DFT results

Q: What does RPBE on r2SCAN geometries give for Hf migration by the vacancy mechanism in TaB2 (P6/mmm) (on Ta's site, paired with a vacancy of Ta) (remark: not checked against measurements)?
A: The vacancy–solute binding energy, positive for attraction is 0.00 eV.